Simulation summary

crystal  symmetry  case  theory  remark  Al impurity formation energy, referenced to bulk Al and bulk Si [eV]
Ti$_{3}$SiC$_{2}$ (titanium silicocarbide)  #194  Al$_{Si}$ center  PBEsol on r²SCAN geometries  not checked against measurements  0.51